HN(CH3)2 adsorbate on Ru(10-11)
functional: rev-vdW-DF2
d_min(N–Ru), adsorbate N to surface Ru: 2.21 Å
C–N bond length in the adsorbate: 1.48 Å